Relaxed structures from a DFT study of these cases:
- a 2-atom Pd cluster on α-cristobalite SiO2(101) with 2.4 OSiMe3 and 2.4 OH per nm²
- a single Pd adatom on α-cristobalite SiO2(101) with 2.4 OSiMe3 and 2.4 OH per nm²
- a 3-atom Pd cluster on α-cristobalite SiO2(101) with 2.4 OSiMe3 and 2.4 OH per nm²
- a 4-atom Pd cluster on α-cristobalite SiO2(101) with 2.4 OSiMe3 and 2.4 OH per nm²
- a 5-atom Pd cluster on α-cristobalite SiO2(101) with 2.4 OSiMe3 and 2.4 OH per nm²
- a 6-atom Pd cluster on α-cristobalite SiO2(101) with 2.4 OSiMe3 and 2.4 OH per nm²

They can include metastable forms and reference structures, such as a clean host or a free molecule. Learned potentials proposed many of the starting structures, and made any amorphous part.

A slab (C12H48O64Pd3Si36), relaxed in r2SCAN+rVV10 with the first 40 atoms held:
163
Lattice="12.8567 0 0 -2.0524 12.6918 0 0 0 30.6" pbc="T T F"
H 7.08 2.814 2
H 3.353 5.987 2
H -0.375 9.16 2
H 8.755 12.333 2
H 1.73 0.184 2.474
H 10.859 3.357 2.474
H 7.132 6.53 2.474
H 3.405 9.703 2.474
O 5.86 1.102 3.332
O 2.133 4.275 3.332
O 11.262 7.448 3.332
O 7.535 10.621 3.332
Si 6.589 2.542 3.355
Si 2.862 5.715 3.355
Si -0.866 8.888 3.355
Si 8.264 12.061 3.355
Si 2.254 0.294 3.843
O 9.266 0.518 3.774
Si 11.383 3.467 3.843
O 5.539 3.691 3.774
Si 7.656 6.64 3.843
O 1.812 6.864 3.774
Si 3.929 9.813 3.843
O 10.942 10.037 3.774
O 0 2.816 3.898
O 9.129 5.989 3.898
O 5.402 9.162 3.898
O 1.675 12.335 3.898
Si 5.232 0.017 4.345
O 2.383 1.84 4.29
Si 1.505 3.19 4.345
O 11.512 5.013 4.29
Si 10.634 6.363 4.345
O 7.785 8.186 4.29
Si 6.907 9.536 4.345
O 4.058 11.358 4.29
O 7.806 2.577 4.414
O 4.078 5.75 4.414
O 0.351 8.923 4.414
O 9.48 12.096 4.414
Si 9.101 1.721 4.839
Si 1.649 8.068 4.833
Si 10.783 11.243 4.843
O 10.41 2.668 4.866
Si 5.375 4.89 4.851
O 6.681 5.842 4.866
O 2.957 9.015 4.865
O -0.772 12.195 4.864
O 5.278 0.623 5.845
O 10.655 6.986 5.839
O 6.964 10.148 5.844
O 1.514 3.802 5.853
O 8.866 1.123 6.316
O 5.17 4.292 6.336
O 1.421 7.451 6.298
O 10.622 10.663 6.342
O 9.65 5.011 7.237
O 5.934 8.18 7.226
Si 4.897 0.16 7.349
O 0.558 1.829 7.266
Si 10.278 6.498 7.332
Si 6.547 9.671 7.329
O 2.232 11.36 7.267
Si 1.16 3.331 7.361
O 11.11 0.603 7.59
O 3.675 6.903 7.584
O 7.378 3.752 7.685
Si 2.172 7.47 7.722
Si 9.596 1.136 7.752
Si 5.867 4.305 7.796
O -0.046 10.159 7.792
Si -1.569 10.659 7.809
O 3.793 1.174 7.945
O 5.427 10.665 7.928
O 0.038 4.282 8.049
O 9.167 7.48 7.979
Si 5.124 7.204 8.233
O 6.202 0.221 8.3
Si 12.538 0.914 8.271
O 2.462 3.39 8.306
Si 8.86 4.033 8.262
O 11.594 6.542 8.259
O 2.236 8.964 8.325
O 7.816 9.706 8.324
Si 1.472 10.395 8.33
O 9.653 2.631 8.374
O 5.93 5.813 8.393
O -1.616 12.166 8.469
O 8.794 0.155 8.738
O 1.351 6.494 8.696
O 10.399 9.688 8.742
O 5.029 3.364 8.799
Si 5.366 12 8.846
Si 3.672 2.483 8.882
Si -0.035 5.684 8.867
Si 9.042 8.819 8.88
O 12.412 1.592 9.734
O 5.024 7.841 9.722
H 12.025 2.472 9.793
O 8.845 4.654 9.761
H 4.617 8.708 9.826
O 1.605 11.02 9.801
H 8.396 5.494 9.89
H 0.14 8.496 10.119
O 3.398 2.046 10.403
O -0.236 5.459 10.45
O 8.826 8.418 10.411
H 0.832 11.283 10.359
O 5.184 11.566 10.379
Pd -1.674 11.446 10.59
H 7.623 1.974 10.792
H 11.382 8.274 10.774
H 5.915 1.573 10.999
C -0.414 8.236 11.024
H 2.546 6.724 11.093
H 1.095 3.875 11.439
C 6.901 1.497 11.461
H 4.158 4.809 11.467
H 6.457 9.745 11.618
H 7.784 12.672 11.556
Si 0.125 6.578 11.653
H -0.217 9.035 11.749
Si 5.331 12.424 11.803
Pd 2.016 0.037 11.911
Si 3.148 2.599 11.95
H 9.3 5.924 12.001
H 7.537 5.962 12.019
C 1.95 6.657 12.006
H 5.947 8.111 12.019
Si 8.398 8.261 11.996
H 0.705 2.28 12.091
H 5.366 3.688 12.084
C 1.387 3.131 12.179
C 4.334 4.02 12.203
C 6.672 8.889 12.258
H 6.895 2.078 12.388
C 8.436 6.447 12.411
C 7.105 12.424 12.378
H 2.305 5.806 12.586
H 2.145 7.562 12.59
H 3.177 11.525 12.588
H 9.49 10.317 12.771
H 7.424 11.471 12.799
H 10.629 8.867 12.928
Pd -1.543 10.955 12.994
C 4.191 11.565 12.995
H 11.008 6.164 13.123
C 9.6 9.236 13.069
H 9.297 0.493 13.151
H 4.661 1.049 13.151
C 3.595 1.27 13.205
H 1.259 3.565 13.174
H 4.231 4.465 13.195
C -0.767 6.071 13.204
H 4.522 10.537 13.153
H 3.123 0.23 13.32
H 6.522 9.193 13.298
H -0.541 5.035 13.463
H 8.432 6.292 13.493
H -0.439 6.702 14.034
H 4.154 12.058 13.969
H 9.326 9.137 14.123
H 3.388 1.713 14.185

A slab (C12H48O64Pd3Si36), relaxed in r2SCAN+rVV10 with the first 40 atoms held:
163
Lattice="12.8567 0 0 -2.0524 12.6918 0 0 0 30.6" pbc="T T F"
H 7.08 2.814 2
H 3.353 5.987 2
H -0.375 9.16 2
H 8.755 12.333 2
H 1.73 0.184 2.474
H 10.859 3.357 2.474
H 7.132 6.53 2.474
H 3.405 9.703 2.474
O 5.86 1.102 3.332
O 2.133 4.275 3.332
O 11.262 7.448 3.332
O 7.535 10.621 3.332
Si 6.589 2.542 3.355
Si 2.862 5.715 3.355
Si -0.866 8.888 3.355
Si 8.264 12.061 3.355
Si 2.254 0.294 3.843
O 9.266 0.518 3.774
Si 11.383 3.467 3.843
O 5.539 3.691 3.774
Si 7.656 6.64 3.843
O 1.812 6.864 3.774
Si 3.929 9.813 3.843
O 10.942 10.037 3.774
O 0 2.816 3.898
O 9.129 5.989 3.898
O 5.402 9.162 3.898
O 1.675 12.335 3.898
Si 5.232 0.017 4.345
O 2.383 1.84 4.29
Si 1.505 3.19 4.345
O 11.512 5.013 4.29
Si 10.634 6.363 4.345
O 7.785 8.186 4.29
Si 6.907 9.536 4.345
O 4.058 11.358 4.29
O 7.806 2.577 4.414
O 4.078 5.75 4.414
O 0.351 8.923 4.414
O 9.48 12.096 4.414
Si 9.099 1.723 4.83
Si 1.649 8.068 4.834
O 10.412 2.664 4.868
Si 5.376 4.889 4.853
O 6.68 5.845 4.865
O 2.956 9.017 4.866
Si 10.782 11.238 4.855
O -0.773 12.193 4.865
O 5.277 0.664 5.823
O 10.678 6.993 5.829
O 1.534 3.784 5.858
O 6.926 10.145 5.857
O 8.829 1.126 6.299
O 5.187 4.29 6.34
O 1.427 7.458 6.305
O 10.622 10.658 6.356
O 9.59 5.037 7.186
O 2.16 11.41 7.185
Si 4.837 0.212 7.305
O 0.49 1.857 7.283
Si 10.229 6.522 7.306
O 5.858 8.219 7.253
Si 1.123 3.349 7.362
Si 6.512 9.693 7.356
O 11.064 0.56 7.543
Si 9.574 1.151 7.721
O 3.631 6.891 7.671
Si 2.14 7.495 7.749
O 7.357 3.745 7.772
Si 5.843 4.31 7.82
O 3.737 1.225 7.893
O 9.103 7.525 7.872
O -0.083 10.174 7.865
Si -1.624 10.657 7.856
O 0.008 4.363 7.956
O 5.41 10.695 8.003
Si 12.476 0.897 8.246
O 6.12 0.229 8.283
O 9.684 2.655 8.316
Si 8.867 4.055 8.256
O 11.505 6.567 8.288
Si 5.098 7.213 8.271
O 2.243 9.017 8.296
Si 1.457 10.427 8.261
O 2.38 3.393 8.366
O 5.913 5.826 8.394
O 7.778 9.718 8.356
O -1.646 12.18 8.461
O 8.739 0.222 8.729
O 1.254 6.598 8.74
O 4.963 3.389 8.8
Si -0.098 5.715 8.849
O 10.368 9.661 8.766
Si 3.616 2.491 8.906
Si 9.005 8.798 8.876
Si 5.316 12.072 8.855
O 12.224 1.644 9.678
H 11.736 2.477 9.67
O 1.51 11.118 9.736
O 8.964 4.669 9.751
O 5.038 7.843 9.767
H 4.767 8.76 9.86
H 8.504 5.49 9.952
H 2.349 11.324 10.162
O 3.411 1.994 10.402
H 7.65 2.212 10.377
O -0.303 5.371 10.401
O 8.775 8.24 10.355
O 5.077 11.79 10.425
H 0.1 8.489 10.567
Pd -0.568 12.185 10.559
H 5.979 1.929 10.871
H 11.265 8.122 10.957
H 6.656 6.152 11.127
H 7.866 12.608 11.139
C 7.018 1.858 11.194
H 1.001 3.393 11.321
C -0.562 8.077 11.334
H 6.77 10.118 11.251
Pd 11.989 0.074 11.392
H 2.342 6.781 11.358
Si 7.506 0.137 11.701
Si -0.05 6.324 11.752
Si 8.053 8.089 11.847
Si 2.775 1.741 11.933
Pd 11.008 10.272 11.931
H 7.156 2.556 12.025
H 8.083 5.59 12.035
C 7.326 6.375 11.962
H 5.726 8.923 12.027
C 6.72 9.372 12.044
C 9.345 0.136 12.068
H 0.343 2.022 12.221
C 1.195 2.712 12.151
C 1.762 6.349 12.177
H -0.458 8.719 12.238
C 0.401 12.631 12.24
H 1.268 11.963 12.31
H 9.63 1.128 12.434
H 2.156 5.352 12.379
H 10.121 11.568 12.495
H 4.267 3.502 12.845
H 10.735 5.449 12.764
H 7.572 12.092 12.82
H 6.721 6.314 12.872
H 6.839 9.893 12.996
H 3.408 12.251 12.975
H 4.987 1.912 13.105
C 4.047 2.462 13.106
H 1.238 3.3 13.071
C 11.775 5.544 13.085
H 1.932 6.964 13.065
H 10.121 7.573 13.149
C 9.315 8.302 13.191
H 9.762 9.326 13.188
C 4.484 12.197 13.153
H -0.19 12.506 13.153
H -0.712 4.537 13.293
H 4.741 11.157 13.364
H 6.751 0.092 14.05
H 11.796 6.112 14.017
H 3.654 2.448 14.126
H 8.822 8.195 14.164

A slab (C12H48O64Pd3Si36), relaxed in PBEsol with the first 40 atoms held:
163
Lattice="12.8567 0 0 -2.0524 12.6918 0 0 0 30.6" pbc="T T F"
H 7.08 2.814 2
H 3.353 5.987 2
H -0.375 9.16 2
H 8.755 12.333 2
H 1.73 0.184 2.474
H 10.859 3.357 2.474
H 7.132 6.53 2.474
H 3.405 9.703 2.474
O 5.86 1.102 3.332
O 2.133 4.275 3.332
O 11.262 7.448 3.332
O 7.535 10.621 3.332
Si 6.589 2.542 3.355
Si 2.862 5.715 3.355
Si -0.866 8.888 3.355
Si 8.264 12.061 3.355
Si 2.254 0.294 3.843
O 9.266 0.518 3.774
Si 11.383 3.467 3.843
O 5.539 3.691 3.774
Si 7.656 6.64 3.843
O 1.812 6.864 3.774
Si 3.929 9.813 3.843
O 10.942 10.037 3.774
O 0 2.816 3.898
O 9.129 5.989 3.898
O 5.402 9.162 3.898
O 1.675 12.335 3.898
Si 5.232 0.017 4.345
O 2.383 1.84 4.29
Si 1.505 3.19 4.345
O 11.512 5.013 4.29
Si 10.634 6.363 4.345
O 7.785 8.186 4.29
Si 6.907 9.536 4.345
O 4.058 11.358 4.29
O 7.806 2.577 4.414
O 4.078 5.75 4.414
O 0.351 8.923 4.414
O 9.48 12.096 4.414
Si 1.651 8.07 4.845
Si 9.109 1.714 4.855
O 10.409 2.681 4.883
Si 5.379 4.89 4.862
O 6.689 5.844 4.883
O 2.964 9.017 4.883
Si 10.778 11.23 4.856
O -0.771 12.191 4.881
O 5.289 0.644 5.849
O 10.701 6.978 5.848
O 1.484 3.809 5.862
O 6.973 10.152 5.852
O 8.933 1.074 6.331
O 1.413 7.495 6.336
O 10.567 10.569 6.321
O 5.176 4.31 6.365
O 2.026 11.477 7.217
Si 4.798 0.234 7.341
O 5.88 8.273 7.303
O 0.346 1.998 7.37
Si 1.054 3.447 7.393
O 9.516 5.197 7.364
Si 10.24 6.648 7.361
Si 6.518 9.762 7.358
O 3.63 6.949 7.658
Si 9.6 1.172 7.81
O 7.33 3.775 7.826
Si 2.148 7.587 7.774
O 9.158 7.745 7.846
O -0.114 10.003 7.772
Si -1.59 10.681 7.783
O 11.082 0.534 7.857
O 3.714 1.305 7.89
Si 5.822 4.37 7.855
O 5.393 10.808 7.877
O 0.009 4.525 8.025
O -1.39 12.231 8.18
O 9.705 2.73 8.251
Si 8.84 4.083 8.313
Si 5.081 7.278 8.306
O 2.281 9.107 8.343
Si 1.364 10.448 8.288
O 6.031 0.237 8.396
Si 12.595 0.866 8.373
O 2.36 3.501 8.355
O 5.903 5.887 8.434
O 11.488 6.699 8.392
O 7.742 9.853 8.418
O 8.642 0.347 8.819
O 1.273 6.728 8.819
Si 3.578 2.578 8.889
O 4.939 3.467 8.867
Si -0.09 5.858 8.943
Si 9.017 8.971 8.905
O 10.341 9.909 8.869
Si 5.281 12.084 8.877
O 4.953 7.888 9.81
O 1.367 11.084 9.79
O -0.111 1.214 9.932
O 8.857 4.574 9.895
H 4.635 8.804 9.894
H 0.904 11.932 9.901
H 8.727 5.502 10.164
O 3.298 2.049 10.389
O 8.808 8.366 10.38
H 0.266 8.752 10.407
O 5.132 11.555 10.401
H 12.097 1.794 10.458
O -0.255 5.601 10.546
H 11.449 8.471 10.937
H 7.541 1.901 11.056
H 5.789 1.498 11.151
H 2.566 6.823 11.194
C -0.355 8.408 11.249
Pd 9.417 3.088 11.325
H 1.19 3.994 11.39
H 7.632 12.567 11.625
C 6.756 1.391 11.668
H 6.445 9.741 11.683
Pd 11.847 3.369 11.755
Si 0.144 6.701 11.787
H 4.133 4.67 11.862
H 5.921 8.057 11.895
Si 5.215 12.312 11.894
Si 3.002 2.466 11.974
H 7.594 5.879 11.96
Si 8.384 8.227 11.987
H 0.535 2.37 12.11
C 1.979 6.689 12.116
H -0.199 9.128 12.07
C 1.299 3.225 12.178
H 9.373 5.877 12.165
C 6.639 8.813 12.243
H 5.267 3.412 12.402
C 8.442 6.413 12.424
Pd 10.622 1.297 12.522
C 4.231 3.771 12.492
C 6.982 12.337 12.535
H 2.409 0.152 12.611
H 6.715 1.909 12.639
H 2.318 5.772 12.618
H 9.621 10.28 12.644
H 3.108 11.209 12.569
H 2.212 7.538 12.782
H 4.132 0.478 12.958
C 3.12 0.91 12.981
C 9.549 9.247 13.026
C 4.106 11.329 13.02
H 7.339 11.405 12.997
H 10.563 8.822 13.06
H 1.266 3.694 13.175
H 4.525 10.324 13.187
H 9.066 0.476 13.32
C -0.763 6.155 13.319
H 11.038 6.462 13.314
H 6.463 9.005 13.314
H -0.747 5.05 13.429
H 4.061 4.074 13.539
H 8.313 6.291 13.513
H 2.863 1.12 14.034
H 3.992 11.818 14
H 9.168 9.293 14.06
H -0.286 6.597 14.21

A slab (C12H48O64Pd3Si36), relaxed in rev-vdW-DF2 with the first 40 atoms held:
163
Lattice="12.8567 0 0 -2.0524 12.6918 0 0 0 30.6" pbc="T T F"
H 7.08 2.814 2
H 3.353 5.987 2
H -0.375 9.16 2
H 8.755 12.333 2
H 1.73 0.184 2.474
H 10.859 3.357 2.474
H 7.132 6.53 2.474
H 3.405 9.703 2.474
O 5.86 1.102 3.332
O 2.133 4.275 3.332
O 11.262 7.448 3.332
O 7.535 10.621 3.332
Si 6.589 2.542 3.355
Si 2.862 5.715 3.355
Si -0.866 8.888 3.355
Si 8.264 12.061 3.355
Si 2.254 0.294 3.843
O 9.266 0.518 3.774
Si 11.383 3.467 3.843
O 5.539 3.691 3.774
Si 7.656 6.64 3.843
O 1.812 6.864 3.774
Si 3.929 9.813 3.843
O 10.942 10.037 3.774
O 0 2.816 3.898
O 9.129 5.989 3.898
O 5.402 9.162 3.898
O 1.675 12.335 3.898
Si 5.232 0.017 4.345
O 2.383 1.84 4.29
Si 1.505 3.19 4.345
O 11.512 5.013 4.29
Si 10.634 6.363 4.345
O 7.785 8.186 4.29
Si 6.907 9.536 4.345
O 4.058 11.358 4.29
O 7.806 2.577 4.414
O 4.078 5.75 4.414
O 0.351 8.923 4.414
O 9.48 12.096 4.414
Si 1.649 8.069 4.849
Si 9.108 1.712 4.864
O 10.412 2.68 4.893
Si 5.376 4.888 4.867
O 6.69 5.843 4.894
O 2.966 9.017 4.892
Si 10.777 11.227 4.865
O -0.769 12.19 4.891
O 5.285 0.654 5.847
O 10.7 6.999 5.843
O 6.979 10.165 5.847
O 1.469 3.82 5.865
O 8.926 1.071 6.343
O 1.399 7.484 6.337
O 10.562 10.559 6.331
O 5.147 4.296 6.364
O 1.989 11.488 7.212
Si 4.759 0.254 7.332
O 9.475 5.205 7.311
Si 10.197 6.664 7.345
O 5.83 8.293 7.276
Si 6.475 9.784 7.341
O 0.318 2.003 7.367
Si 1.016 3.464 7.396
O 3.609 6.917 7.677
Si 9.579 1.178 7.833
O 3.664 1.337 7.848
O 7.308 3.739 7.803
Si 5.807 4.36 7.85
Si 2.131 7.577 7.779
O 9.102 7.763 7.814
O -0.134 9.989 7.82
Si -1.614 10.673 7.806
O 5.343 10.851 7.813
O 11.061 0.527 7.9
O -0.047 4.532 8.034
O -1.405 12.228 8.198
O 9.7 2.746 8.262
Si 8.815 4.094 8.285
Si 5.073 7.272 8.294
O 2.283 9.107 8.334
Si 1.358 10.45 8.298
O 5.979 0.267 8.408
Si 12.585 0.87 8.388
O 2.315 3.529 8.377
O 5.924 5.89 8.405
O 11.426 6.711 8.405
O 7.677 9.87 8.432
O 8.596 0.367 8.835
O 1.227 6.737 8.816
Si 3.541 2.59 8.879
O 4.908 3.479 8.872
Si 8.955 8.974 8.899
O 10.286 9.911 8.88
Si 5.234 12.095 8.858
Si -0.143 5.873 8.953
O 4.963 7.881 9.803
O 1.398 11.093 9.803
O -0.1 1.242 9.946
O 8.81 4.649 9.851
H 4.599 8.777 9.912
H 0.929 11.935 9.94
H 8.581 5.573 10.063
H 0.083 8.788 10.255
H 12.119 1.843 10.446
O 3.272 2.03 10.376
O 8.723 8.327 10.358
O 5.078 11.505 10.362
O -0.295 5.661 10.569
H 11.322 8.485 10.905
H 7.363 1.853 11.012
H 5.635 1.41 11.06
H 2.547 6.918 11.068
C -0.466 8.483 11.154
H 1.165 4.035 11.304
Pd 9.317 3.151 11.362
H 4.093 4.832 11.543
C 6.584 1.331 11.606
H 6.286 9.661 11.644
Pd 11.758 3.417 11.779
Si 0.129 6.823 11.754
H 7.51 12.45 11.758
Si 3.055 2.608 11.931
H -0.287 9.258 11.917
Si 5.058 12.255 11.866
C 1.983 6.899 12.012
H 5.871 7.973 11.994
Si 8.331 8.287 11.987
C 1.335 3.335 12.137
H 5.319 3.66 12.061
H 0.593 2.48 12.151
C 4.286 3.991 12.227
H 7.64 5.91 12.153
H 9.418 6.003 12.192
C 6.555 8.79 12.256
H 9.55 10.42 12.408
H 2.882 11.228 12.411
C 8.495 6.501 12.524
H 2.213 7.837 12.548
Pd 10.518 1.335 12.568
H 6.5 1.858 12.568
H 2.359 6.071 12.628
C 6.791 12.298 12.614
H 2.547 0.355 12.8
C 9.465 9.449 12.923
C 3.869 11.252 12.9
H 10.478 9.047 13.047
H 4.222 10.216 12.997
H 4.246 0.766 13.139
C 3.227 1.168 13.101
H 1.307 3.876 13.095
H 7.094 11.401 13.167
H 8.86 0.479 13.33
H 4.21 4.375 13.257
H 6.401 9.046 13.317
C -0.673 6.356 13.377
H 11.089 6.428 13.356
H 8.467 6.423 13.623
H -0.421 5.332 13.695
H 9.054 9.638 13.928
H 3.751 11.668 13.912
H 2.942 1.478 14.118
H -0.305 7.051 14.151

A slab (C12H48O64Pd3Si36), relaxed in PBEsol with the first 40 atoms held:
163
Lattice="12.8567 0 0 -2.0524 12.6918 0 0 0 30.6" pbc="T T F"
H 7.08 2.814 2
H 3.353 5.987 2
H -0.375 9.16 2
H 8.755 12.333 2
H 1.73 0.184 2.474
H 10.859 3.357 2.474
H 7.132 6.53 2.474
H 3.405 9.703 2.474
O 5.86 1.102 3.332
O 2.133 4.275 3.332
O 11.262 7.448 3.332
O 7.535 10.621 3.332
Si 6.589 2.542 3.355
Si 2.862 5.715 3.355
Si -0.866 8.888 3.355
Si 8.264 12.061 3.355
Si 2.254 0.294 3.843
O 9.266 0.518 3.774
Si 11.383 3.467 3.843
O 5.539 3.691 3.774
Si 7.656 6.64 3.843
O 1.812 6.864 3.774
Si 3.929 9.813 3.843
O 10.942 10.037 3.774
O 0 2.816 3.898
O 9.129 5.989 3.898
O 5.402 9.162 3.898
O 1.675 12.335 3.898
Si 5.232 0.017 4.345
O 2.383 1.84 4.29
Si 1.505 3.19 4.345
O 11.512 5.013 4.29
Si 10.634 6.363 4.345
O 7.785 8.186 4.29
Si 6.907 9.536 4.345
O 4.058 11.358 4.29
O 7.806 2.577 4.414
O 4.078 5.75 4.414
O 0.351 8.923 4.414
O 9.48 12.096 4.414
Si 1.651 8.067 4.844
Si 9.104 1.72 4.851
O 10.417 2.67 4.883
Si 5.377 4.888 4.864
O 6.687 5.844 4.882
O 2.963 9.015 4.882
Si 10.786 11.242 4.855
O -0.765 12.197 4.881
O 5.274 0.617 5.858
O 1.522 3.803 5.862
O 10.665 6.978 5.852
O 6.96 10.144 5.856
O 8.865 1.128 6.338
O 1.402 7.451 6.315
O 5.171 4.296 6.36
O 10.619 10.671 6.366
O 0.532 1.84 7.278
O 9.625 5.027 7.275
O 5.903 8.196 7.258
O 2.205 11.376 7.31
Si 4.883 0.177 7.376
Si 1.146 3.343 7.375
Si 10.272 6.511 7.356
Si 6.528 9.687 7.353
O 11.1 0.585 7.636
O 3.659 6.876 7.59
O 7.366 3.747 7.746
Si 2.163 7.476 7.741
Si 9.589 1.151 7.786
Si 5.854 4.32 7.835
O -0.051 10.134 7.815
Si -1.567 10.67 7.841
O 5.412 10.699 7.947
O 3.775 1.202 7.967
O 9.157 7.513 7.981
O 0.018 4.308 8.05
O 6.181 0.248 8.347
Si 12.529 0.933 8.314
Si 8.852 4.048 8.321
O 11.574 6.564 8.315
Si 5.094 7.212 8.269
O 2.264 8.974 8.344
O 9.669 2.65 8.41
O 2.432 3.408 8.352
O 5.928 5.832 8.438
O 7.791 9.729 8.368
Si 1.463 10.394 8.378
O -1.588 12.19 8.499
O 1.338 6.526 8.749
O 8.778 0.191 8.794
O 10.379 9.726 8.793
Si 3.651 2.5 8.929
O 5.005 3.396 8.856
Si -0.044 5.696 8.908
Si 9.025 8.836 8.915
Si 5.351 12.023 8.893
O 12.408 1.621 9.778
H 12.048 2.526 9.809
O 8.851 4.652 9.833
O 4.948 7.844 9.764
H 4.514 8.713 9.834
O 1.579 10.971 9.875
H 8.434 5.52 9.963
H 0.174 8.498 10.292
O 8.827 8.402 10.447
H 0.779 11.288 10.403
O 5.17 11.572 10.429
O 3.377 2.047 10.454
O -0.23 5.416 10.491
Pd -1.647 11.427 10.553
H 11.372 8.199 10.849
H 7.588 1.982 10.971
H 5.86 1.573 11.122
H 2.552 6.714 11.179
C -0.429 8.181 11.158
C 6.843 1.475 11.607
H 1.025 3.833 11.572
H 4.136 4.734 11.689
Si 0.127 6.509 11.739
H 6.463 9.812 11.717
H 7.749 12.639 11.733
Pd 2.004 0.012 11.921
H 5.975 8.117 11.898
H -0.293 8.965 11.929
Si 5.275 12.392 11.891
Si 3.083 2.509 12.037
H 0.634 2.182 12.134
H 9.39 6.01 12.107
C 1.954 6.584 12.094
Si 8.413 8.318 12.052
H 7.613 5.992 12.201
C 1.318 3.038 12.275
H 5.314 3.564 12.322
C 6.664 8.888 12.278
C 4.271 3.907 12.404
C 8.519 6.522 12.542
C 7.03 12.39 12.53
H 6.818 2.017 12.566
H 2.317 5.696 12.628
H 3.11 11.42 12.601
H 2.138 7.463 12.737
H 9.44 10.46 12.73
H 10.636 9.006 12.953
Pd -1.598 10.959 12.966
H 7.327 11.43 12.975
C 4.123 11.473 13.031
C 9.584 9.379 13.084
H 4.586 0.893 13.189
C 3.509 1.111 13.234
H 11.016 6.056 13.234
H 4.482 10.44 13.167
H 3.047 0.032 13.322
H 9.183 0.47 13.312
H 1.19 3.413 13.305
C -0.751 5.921 13.274
H 6.44 9.067 13.342
H 4.119 4.311 13.418
H -0.549 4.853 13.449
H 8.567 6.406 13.637
H 4.061 11.941 14.027
H -0.371 6.484 14.143
H 9.298 9.312 14.147
H 3.278 1.515 14.236

A slab (C12H48O64Pd3Si36), relaxed in rev-vdW-DF2 with the first 40 atoms held:
163
Lattice="12.8567 0 0 -2.0524 12.6918 0 0 0 30.6" pbc="T T F"
H 7.08 2.814 2
H 3.353 5.987 2
H -0.375 9.16 2
H 8.755 12.333 2
H 1.73 0.184 2.474
H 10.859 3.357 2.474
H 7.132 6.53 2.474
H 3.405 9.703 2.474
O 5.86 1.102 3.332
O 2.133 4.275 3.332
O 11.262 7.448 3.332
O 7.535 10.621 3.332
Si 6.589 2.542 3.355
Si 2.862 5.715 3.355
Si -0.866 8.888 3.355
Si 8.264 12.061 3.355
Si 2.254 0.294 3.843
O 9.266 0.518 3.774
Si 11.383 3.467 3.843
O 5.539 3.691 3.774
Si 7.656 6.64 3.843
O 1.812 6.864 3.774
Si 3.929 9.813 3.843
O 10.942 10.037 3.774
O 0 2.816 3.898
O 9.129 5.989 3.898
O 5.402 9.162 3.898
O 1.675 12.335 3.898
Si 5.232 0.017 4.345
O 2.383 1.84 4.29
Si 1.505 3.19 4.345
O 11.512 5.013 4.29
Si 10.634 6.363 4.345
O 7.785 8.186 4.29
Si 6.907 9.536 4.345
O 4.058 11.358 4.29
O 7.806 2.577 4.414
O 4.078 5.75 4.414
O 0.351 8.923 4.414
O 9.48 12.096 4.414
Si 1.65 8.064 4.85
Si 9.102 1.717 4.857
O 10.419 2.668 4.893
Si 5.376 4.886 4.868
O 6.69 5.842 4.892
O 2.965 9.015 4.892
Si 10.784 11.238 4.864
O -0.764 12.196 4.891
O 10.66 6.993 5.85
O 5.27 0.628 5.857
O 1.516 3.808 5.866
O 6.968 10.152 5.856
O 8.853 1.109 6.338
O 1.397 7.434 6.317
O 5.157 4.277 6.359
O 10.614 10.653 6.374
O 9.618 5.015 7.247
O 5.887 8.184 7.226
O 0.526 1.83 7.277
Si 10.248 6.513 7.347
Si 6.505 9.682 7.342
O 2.175 11.37 7.282
Si 4.854 0.176 7.367
Si 1.127 3.344 7.379
O 11.095 0.548 7.636
O 3.656 6.838 7.608
O 7.367 3.703 7.725
Si 2.16 7.453 7.747
Si 9.583 1.121 7.787
Si 5.859 4.295 7.829
O 3.736 1.201 7.949
O -0.067 10.098 7.858
Si -1.585 10.645 7.859
O 5.367 10.691 7.911
O -0.017 4.304 8.044
O 9.113 7.506 7.964
Si 12.527 0.91 8.313
Si 8.855 4.025 8.297
O 11.543 6.572 8.32
Si 5.105 7.192 8.258
O 2.274 8.96 8.337
O 6.146 0.247 8.354
O 9.68 2.628 8.405
O 2.41 3.419 8.369
O 5.957 5.815 8.422
O 7.747 9.723 8.39
Si 1.465 10.38 8.373
O -1.587 12.169 8.517
O 8.755 0.166 8.792
O 1.316 6.512 8.75
O 10.344 9.71 8.808
Si 3.633 2.496 8.926
O 5.001 3.381 8.853
Si -0.078 5.692 8.91
Si 8.984 8.818 8.923
Si 5.317 12.004 8.879
O 12.399 1.607 9.778
H 11.951 2.47 9.825
O 8.844 4.651 9.805
O 4.987 7.835 9.754
H 4.537 8.694 9.847
H 8.391 5.502 9.925
O 1.622 10.98 9.864
H 0.091 8.512 10.201
O 8.776 8.355 10.449
H 0.848 11.296 10.416
O 5.14 11.532 10.414
O 3.379 2.032 10.454
O -0.267 5.437 10.5
Pd -1.681 11.444 10.648
H 11.319 8.233 10.838
H 7.639 1.952 10.874
H 5.908 1.573 11.044
H 2.532 6.676 11.116
C -0.472 8.222 11.1
C 6.89 1.476 11.528
H 1.066 3.881 11.5
H 4.156 4.822 11.515
H 7.767 12.546 11.612
Si 0.103 6.566 11.718
H 6.368 9.677 11.691
H -0.3 9.018 11.848
Si 5.292 12.384 11.86
Pd 2.022 0.008 12
Si 3.131 2.601 12.013
C 1.943 6.678 12.045
H 5.883 8.009 12.038
H 7.522 5.873 12.115
H 9.301 5.875 12.087
Si 8.342 8.207 12.051
H 0.677 2.28 12.169
C 1.365 3.137 12.249
H 5.368 3.693 12.15
C 4.327 4.029 12.259
C 6.596 8.8 12.311
C 7.072 12.358 12.446
H 6.877 2.048 12.469
C 8.42 6.39 12.493
H 2.139 7.637 12.556
H 3.109 11.489 12.621
H 2.311 5.873 12.693
H 9.431 10.296 12.798
H 7.36 11.412 12.923
H 10.559 8.831 13.04
C 4.128 11.518 13.038
C 9.525 9.217 13.133
Pd -1.594 10.953 13.075
H 9.281 0.468 13.185
H 11.004 6.153 13.239
H 4.452 10.479 13.192
H 4.666 1.091 13.273
C 3.585 1.284 13.296
H 1.247 3.579 13.252
H 4.214 4.478 13.258
C -0.763 6.041 13.29
H 3.14 0.225 13.414
H 6.433 9.067 13.368
H -0.543 4.993 13.537
H 8.426 6.262 13.588
H 4.091 12.007 14.023
H -0.399 6.668 14.121
H 9.208 9.148 14.185
H 3.336 1.741 14.27
